hexagonal ordered ScNiGe₀.₅Si₀.₅ (P6̄m2, hexagonal), on the lattice of Nd2Ni2GeSi; DFT (PBEsol); theoretical energy gap: 0.00 eV